{"compound": "Ta2WMo", "space_group": "P4/mmm", "method": "GGA-PBEsol", "intrinsic resistivity at 300 K [μΩ·cm]": 4.8}
{"compound": "Hf6CNO", "space_group": "P312", "system": "-3% [1-100] uniaxial strain", "method": "HSE", "volume [Å^3/atom]": 15.4}
{"compound": "Cu2YGaSe4", "space_group": "I-42m", "system": "in the Cu2InGaSe4 lattice", "method": "GGA-PBEsol", "lowest q = 0 optical phonon frequency ν_opt (minus sign if imaginary) [cm^-1]": 16.31}
{"compound": "In3GaPSb3", "space_group": "R3m", "system": "at 1 GPa", "method": "HSEsol", "volume [Å^3/atom]": 29.6}
{"compound": "Rb3LuBr6", "space_group": "R-3", "method": "LAK", "effective mass of electrons [m_e]": 0.41}
{"compound": "La2VNiO6", "space_group": "R-3", "method": "HSE", "remark": "not the ground state", "enthalpy of formation [eV atom⁻¹]": -2.95}
{"compound": "Ag2PtCu2Al3", "space_group": "Cmm2", "method": "GGA-PBEsol", "remark": "without LO-TO splitting", "maximum zone-center phonon frequency (no LO-TO splitting) [cm^-1]": 311}
{"compound": "Ge2Si", "space_group": "I-4m2", "system": "+3% shear, axes [001] and [110]", "method": "GGA-PBEsol", "calculated min. direct gap [eV]": 0.288}
{"compound": "GaAl6N3As4", "space_group": "C2/m", "method": "HSE", "volume [Å^3/atom]": 15.5}
{"compound": "RbAg2H2F", "space_group": "I4/mmm", "method": "SevenNet-l3i5 (machine-learned potential)", "enthalpy of formation [eV atom⁻¹]": -0.39}
{"compound": "GaAl2As3", "space_group": "I-4m2", "method": "PBEsol+D3", "calculated min. direct gap [eV]": 1.365}
{"compound": "Ag2Al", "space_group": "P21/m", "method": "LDA", "volume [Å^3/atom]": 15.7}